Computed values

With r2SCAN with HSE06 band edges, we obtain for a H interstitial defect in barium gallium oxide (Ba<sub>2</sub>Ga<sub>6</sub>O<sub>11</sub>) in Pnnm, no. 58 (under the most favorable growth conditions for the defect) an E<sub>form</sub> at the VBM (q = +1) of -1.51 eV and an E<sub>form</sub> at the VBM (q = -1) of 5.43 eV.